Simulation summary

According to r²SCAN, rhombohedral Na3SbS3 (sodium thioantimonate(III)) (R3m) has a r2SCAN-calculated ε_inf of 3.85.
According to r²SCAN, Cs3BiBr6 (P42/m) has a r2SCAN-calculated ε_inf of 3.40.
According to r²SCAN, monoclinic Zn2(BO3)(OH) (P21) has a r2SCAN-calculated ε_inf of 2.80.
At the r²SCAN level, monoclinic CsTaB2O6 (Cm) shows a r2SCAN-calculated ε_inf of 3.23.
According to r²SCAN, orthorhombic Sr3Ga2N4 (Pnna) has a r2SCAN-calculated ε_inf of 5.54.
According to r²SCAN, KYCdTe3 (Cmcm) has a r2SCAN-calculated ε_inf of 6.37.
According to r²SCAN, monoclinic HgAlS2 (C2/m) has a r2SCAN-calculated ε_inf of 5.75.
At the r²SCAN level, rhombohedral Ti2Ru3Sb2 (R3m) shows a r2SCAN-calculated ε_inf of 24.53.